Simulation summary

## Ca4Zn (I4/mmm)
DFT-r2SCAN results
bulk modulus: 22 GPa

## Y2Ti2O7 (P21, monoclinic)
r²SCAN+SOC results
valence spin splitting: 0.00 meV
conduction spin splitting: 1 meV

## NiSb2Se4 (C2/m, monoclinic), 121Sb nuclear gamma resonance (NGR) spectrum
r²SCAN+rVV10 results
mean isomer shift against InSb: -5.83 mm/s

## SrPdAl11 (C2/m, monoclinic)
DFT-r2SCAN results
shear modulus: 39.4 GPa
Young's modulus: 102 GPa
Poisson ratio: 0.29
density: 3.55 g/cm³
hydrostatic bulk modulus: 79.7 GPa
universal anisotropy index: 0.49

## ZnV3O7 (Pnma)
r²SCAN+U results
electron density of states mass: 6.5 m_e
effective density of conduction states at 300 K: 4.1e+20 per cm³
distance to the next conduction band of its spin: 0.00 eV
distance to the conduction bottom of the other spin: 0.58 eV
hole mass: 24 m_e
hole density of states mass: 14 m_e

## Mg2Ag7 (Cmcm, orthorhombic)
DFT-r2SCAN results
mean Bader basin volume (Mg): 6.3 Å³
mean Bader basin volume (Ag): 20.7 Å³

## La2PdGe (Amm2, orthorhombic)
DFT-r2SCAN results
mean interband ε2 from 800 to 2500 nm: 35

## CaPdPt2B (P4/mmm, tetragonal)
DFT-r2SCAN results
resistivity times mean free path along worst axis: 17.5 ×10⁻¹⁶ Ω m²

## YPtCuGa2 (P4/nmm)
DFT-r2SCAN results
states at Fermi level with spin-orbit coupling: 0.53 per eV per atom

## Y6MgRh2 (Immm)
DFT-r2SCAN results
volume: 26.5 Å³ per atom

## Hf2CrGe2 (P4/mbm, tetragonal)
DFT-r2SCAN results
volume: 17.4 Å³ per atom

## SrCu4Si (Cmmm, orthorhombic)
DFT-r2SCAN results
unscreened plasma energy of free electrons: 5.86 eV
least unscreened plasma energy over polarisations: 4.66 eV
lowest plasmon: 12.66 eV
plasmonic quality −ε1/ε2 at 633 nm: 0.74
sunlight absorbed by an opaque piece: 32 %
daylight through a 10 nm film: 41 %

## Bi2TeSeCl2 (P3m1)
r²SCAN+rVV10 shifted to the HSE06 gap results
theoretical onset above band gap: 0.25 eV
onset of direct absorption at 10 per μm: 2.79 eV
direct absorption at 589 nm: 1.1 per μm
efficiency of an ideal solar cell 0.5 μm thick by direct absorption: 20.9 %

## Na2BaCuV2O8 (C2/c)
DFT-HSE06 results
theoretical band gap: 3.92 eV

## Ca2LaCu2GaO7 (P1, triclinic)
DFT-r2SCAN results
nearest neighbours (Ga–O): 1.79 Å
nearest neighbours (Cu–O): 1.92 Å
nearest neighbours (Ca–O): 2.29 Å
nearest neighbours (La–O): 2.41 Å

## Fr2VSeS2 (C2/m, monoclinic)
DFT-HSE06 results
theoretical band gap: 2.08 eV

## Pt2InSe3 (P-3m1, trigonal)
DFT-r2SCAN results
resistivity times mean free path along worst axis: 47.9 ×10⁻¹⁶ Ω m²

## K2Li(NH2)3 (P42/m, tetragonal)
DFT-r2SCAN results
elastic constant (C11): 34.8 GPa
elastic constant (C12): 11.5 GPa
elastic constant (C13): 13.1 GPa
elastic constant (C33): 30.5 GPa
elastic constant (C44): 10.5 GPa
elastic constant (C66): 14.2 GPa

## RbK2Cu2F7 (I4/mmm)
r²SCAN+U results
electrons per atom (filled shells, Rb 4p): 6.0
band centre from the valence band top (filled shells, Rb 4p): -8.51 eV
electrons per atom (filled shells, K 3p): 6.0
band centre from the valence band top (filled shells, K 3p): -11.64 eV
electrons per atom (filled shells, Cu 3d): 9.1
band centre from the valence band top (filled shells, Cu 3d): -3.65 eV

## Sr2Ni3Ge2 (Pmma, orthorhombic)
DFT-r2SCAN results
theoretical band gap: 0.00 eV

## Ta4BTe8 (Pbam, orthorhombic)
r²SCAN+rVV10 results
interband ε2 (0.5 eV): 21
interband ε2 (0.75 eV): 19
interband ε2 (1 eV): 13
interband ε2 (1.25 eV): 14
interband ε2 (1.5 eV): 11
interband ε2 (2 eV): 9.1

## Sr(AsF3)(AsF6)2 (P212121, orthorhombic)
r²SCAN shifted to the HSE06 gap results
onset of direct absorption at 1 per μm: 7.38 eV
theoretical onset above band gap: 0.05 eV
onset of direct absorption at 10 per μm: 7.46 eV
direct absorption at 589 nm: 0.00 per μm
efficiency of an ideal solar cell 0.5 μm thick by direct absorption: 0.0 %

## KFeUS3 (Cmcm, orthorhombic)
DFT-r2SCAN results
elastic constant (C44): 2.5 GPa
elastic constant (C55): 28.1 GPa
elastic constant (C66): 20.3 GPa

## Cs2VBr4F2 (C2/m, monoclinic)
r²SCAN+U+rVV10 shifted to the HSE06 gap results
refractive index at 589 nm (at 50° from a): 1.82
refractive index at 589 nm (along b): 2.05
refractive index at 589 nm (at 37° from c): 2.07

## Ba3Al2N4 (C2/c, monoclinic)
DFT-r2SCAN results
elastic constant (C46): 10.2 GPa

## Ca2NiGe3 (Fmmm)
DFT-r2SCAN results
bulk modulus: 66 GPa

## YbB2C (P42/mbc)
DFT-r2SCAN results
states at the Fermi level per eV per atom of its element (Yb 5d): 0.17
states at the Fermi level per eV per atom of its element (Yb 4f): 1.11
states at the Fermi level per eV per atom of its element (B 2p): 0.10
states at the Fermi level per eV per atom of its element (C 2p): 0.091

## LaMg5Rh6 (Cmmm, orthorhombic)
DFT-r2SCAN results
absorption of a small sphere in water (400 to 700 nm): 20 μm²/μm³
absorption of a small sphere in water (700 to 1350 nm): 5.1 μm²/μm³

## K2NaAlBi2 (Ibam, orthorhombic)
r²SCAN+rVV10 shifted to the HSE06 gap results
refractive index at 589 nm (along a): 3.69
refractive index at 589 nm (along b): 3.54
refractive index at 589 nm (along c): 3.94

## ScAuGa2 (Cmcm, orthorhombic)
DFT-r2SCAN results
mean Bader charge (Sc): 1.56 e
mean Bader charge (Au): -1.43 e
mean Bader charge (Ga): -0.07 e

## Pd3Ag (Pm-3m, cubic)
DFT-r2SCAN results
interband ε2 (3 eV): 9.7
interband ε2 (5 eV): 4.8

## Mn3Ga2Al2 (C2/m, monoclinic)
DFT-r2SCAN results
elastic constant (C11): 179 GPa
elastic constant (C12): 77.0 GPa
elastic constant (C13): 39.0 GPa
elastic constant (C22): 166 GPa
elastic constant (C23): 53.4 GPa
elastic constant (C33): 207 GPa